Calculations on the reaction Si-CH3 + HF → Si-F + CH4 of one molecule with one Si-CH3 bond in porous organosilicate glass (SiCOH) with two methyl groups to three Si (modelled as Si27C18O45H54) (at one 1.84 Å bond picked for a low transition state, with the attacked Si bonded to O at 1.62, O at 1.62, O at 1.63 and C at 1.84 Å, and the leaving C to H at 1.09, H at 1.10, H at 1.10 and Si at 1.84 Å at angles of 110°, 111° and 111° to the bond) with rev-vdW-DF2 on r2SCAN+rVV10 geometries (remark: not checked against measurements; the glass is a bond-switching model) yield an energy of the pre-reaction complex relative to the gas-phase molecule and the bare glass of -0.40 eV.